Simulation summary

According to DFT-PBEsol, a vanadium dopant on a Ti site in cubic TiCo4Au (space group F-43m) (1 out of 4) (remark: doubtful) has a substitution energy E_sub of 1.18 eV.
According to DFT-PBEsol, a (001) slab of BaSr (ca. 10 Å thick) has a near-Fermi-level density of states (DOS, window half-width ≈ 0.2 eV) of 1.461 states/eV per atom.